ωB97M-V//ωB97X-D3(BJ) predicts that gaseous MoCl4(py) (name: tetrachloro(pyridine)molybdenum) (remark: not checked against measurements) has an EA_ad of 2.73 eV.